DFT results

1. C38H22 in P21/c, at 1 GPa: r²SCAN directional harmonic mean hole mass ⟨1/m_h*⟩⁻¹ 2.624 mₑ
2. CaAl₂SiO₆ in Cc, monoclinic: PBEsol (remark: doubtful) directional harmonic mean hole mass ⟨1/m_h*⟩⁻¹ 8.109 mₑ
3. InAl₃Te₄ in P6₃mc, hexagonal: TASK directional harmonic mean hole mass ⟨1/m_h*⟩⁻¹ 0.427 mₑ, median photon energy hν for optical transitions 5.466 eV
4. KNaTa₂O₆ in Amm2, orthorhombic: PBEsol (remark: doubtful) directional harmonic mean hole mass ⟨1/m_h*⟩⁻¹ 1.529 mₑ
5. AgPbSeF in P4/nmm, tetragonal: PBEsol directional harmonic mean hole mass ⟨1/m_h*⟩⁻¹ 0.510 mₑ
6. Rb2UO4 in I4/mmm: TASK directional harmonic mean hole mass ⟨1/m_h*⟩⁻¹ 2.791 mₑ
7. Cd₅HgS₄Se₂ in P3m1, trigonal: PBEsol (remark: doubtful: the gap is so narrow that the bands may be inverted) directional harmonic mean hole mass ⟨1/m_h*⟩⁻¹ 0.150 mₑ
8. BeHg3S4 in P-43m: LDA directional harmonic mean hole mass ⟨1/m_h*⟩⁻¹ 0.830 mₑ
9. wolframite-type magnesium molybdate in P2/c, monoclinic: TPSS (remark: doubtful) directional harmonic mean hole mass ⟨1/m_h*⟩⁻¹ 3.086 mₑ
10. 1T-stannic selenide in P3̄m1, trigonal, +1.5% equibiaxial strain in (101̄0), other strain components zero: r2SCAN+D3(BJ) directional harmonic mean hole mass ⟨1/m_h*⟩⁻¹ 1.129 mₑ, energy difference ΔE with respect to the unstrained lattice 2.711 meV atom⁻¹, mean in-plane stress σ_∥ (positive = tensile) 1.115 GPa
11. GST-124, isolated sheet: LDA directional harmonic mean hole mass ⟨1/m_h*⟩⁻¹ 0.229 mₑ
12. MgGeO3 in Pbca, -2.25% biaxial strain in the (001) plane: r²SCAN (remark: doubtful) directional harmonic mean hole mass ⟨1/m_h*⟩⁻¹ 6.523 mₑ
13. SrSiCl₆ in Fm3̄m, cubic: PBEsol (remark: doubtful) directional harmonic mean hole mass ⟨1/m_h*⟩⁻¹ 2.082 mₑ
14. cubic K2SiF6 in Fm-3m: r²SCAN (remark: doubtful) directional harmonic mean hole mass ⟨1/m_h*⟩⁻¹ 5.383 mₑ
15. C₃₀H₃₆Br₂N₂O₄ in P1̄, triclinic, external pressure of 1 GPa: r2SCAN+D4 (remark: doubtful: the cell isn't fully relaxed) directional harmonic mean hole mass ⟨1/m_h*⟩⁻¹ 2.143 mₑ
16. LaGe₂BiO₆ in R3̄m, rhombohedral: r²SCAN directional harmonic mean hole mass ⟨1/m_h*⟩⁻¹ 3.802 mₑ
17. RbGaHf₂O₆ in P4/mmm, tetragonal, +4.5% equibiaxial strain in (110), other strain components zero: r²SCAN (remark: doubtful) directional harmonic mean hole mass ⟨1/m_h*⟩⁻¹ 2.018 mₑ
18. In₂GaSe₂S in P3m1, trigonal, +3.6% shear, axes [11̄00] and [0001]: r2SCAN+D3(BJ) directional harmonic mean hole mass ⟨1/m_h*⟩⁻¹ 0.292 mₑ, energy difference ΔE with respect to the unstrained lattice 1.172 meV atom⁻¹, shear stress component 0.414 GPa
19. KNa2P in R3m: r²SCAN (remark: doubtful) directional harmonic mean hole mass ⟨1/m_h*⟩⁻¹ 0.794 mₑ
20. C13H11Br2N2Sb in Cm, +2% biaxial strain in the (001) plane, other dimensions held: r²SCAN (remark: doubtful) directional harmonic mean hole mass ⟨1/m_h*⟩⁻¹ 6.538 mₑ
21. YAlO3 in Pnma, +3% biaxial strain in the (100) plane, other dimensions held: r²SCAN directional harmonic mean hole mass ⟨1/m_h*⟩⁻¹ 1.040 mₑ, energy difference ΔE with respect to the unstrained lattice 26.86 meV atom⁻¹, mean in-plane stress σ_∥ (positive = tensile) 13.58 GPa
22. Y₂S₂Te in P3̄m1, trigonal: LDA directional harmonic mean hole mass ⟨1/m_h*⟩⁻¹ 0.341 mₑ
23. YGaAl₂N₄ in C2/m, monoclinic, lattice fixed to that of InGaAl₂N₄: r²SCAN directional harmonic mean hole mass ⟨1/m_h*⟩⁻¹ 0.544 mₑ
24. ethenetetracarbonitrile in P2₁/c, monoclinic, under biaxial strain of +0.8% in the (010) plane: rev-vdW-DF2 (remark: doubtful) directional harmonic mean hole mass ⟨1/m_h*⟩⁻¹ 2.117 mₑ
25. Sr2UCdO6 in Fm-3m: mBJ (remark: doubtful) directional harmonic mean hole mass ⟨1/m_h*⟩⁻¹ 1.220 mₑ
26. K₄Cu₂AsSb in Amm2, orthorhombic, -1% strain applied along the [100] axis: PBEsol (remark: doubtful) directional harmonic mean hole mass ⟨1/m_h*⟩⁻¹ 1.598 mₑ
27. PbHg₂ZnTe₄ in P4̄m2, tetragonal: PBEsol (remark: doubtful) directional harmonic mean hole mass ⟨1/m_h*⟩⁻¹ 0.214 mₑ
28. C6H18Cr2N12 in R-3, -1.6% uniaxial strain along [1-100]: r2SCAN+rVV10 (remark: doubtful) directional harmonic mean hole mass ⟨1/m_h*⟩⁻¹ 6.154 mₑ
29. Ba₂MnP₂O₈ in C2/m, monoclinic, under biaxial strain of -1.6% in the (001) plane: r²SCAN (remark: doubtful) directional harmonic mean hole mass ⟨1/m_h*⟩⁻¹ 1.991 mₑ
30. beryllium diphosphide in P2₁/c, monoclinic, under biaxial strain of -0.5% in the (010) plane: r²SCAN directional harmonic mean hole mass ⟨1/m_h*⟩⁻¹ 0.423 mₑ, energy difference ΔE with respect to the unstrained lattice 0.558 meV atom⁻¹, mean in-plane stress σ_∥ (positive = tensile) -1.036 GPa
31. cubic monocalcium silicate perovskite in Pm3̄m, cubic, uniaxial [001] strain of -4.5%, laterally clamped: LDA (VWN) directional harmonic mean hole mass ⟨1/m_h*⟩⁻¹ 0.862 mₑ
32. CFN in Imm2: rVV10 (remark: doubtful) directional harmonic mean hole mass ⟨1/m_h*⟩⁻¹ 3.729 mₑ